First-principles data

Calculations on a Ga vacancy with added 2 H near the interface of amorphous SiO2 on amorphous InGaZnO4 (model 2) (2.4 Å into the amorphous InGaZnO4 from interface 1) with DFT (r2SCAN) (remark: one site in one model; the defect moves or rebonds away from this site; includes a wider rearrangement of the stack; not checked against measurements) yield a H binding energy, positive when bound, referenced to 2 separate H_i 5.0 Å into a-InGaZnO4, EF at the CBM of a-InGaZnO4 of 2.29 eV.